| crystal | space group | case | functional | remark | result |
|---|---|---|---|---|---|
| AlSc2N3 | - | (10-10) thin film, around 8 Å thick, {211} surface in the parent cubic setting, substitutional Y on the outermost Sc sites | DFT (PBE) | - | electron affinity 2.65 eV |
| monoclinic CdSn2SeTe2 (010) | P2_1/m | 4.4 Å slab | DFT-LDA | doubtful: it includes the strain energy of another functional's geometry | surface energy 0.26 J/m² |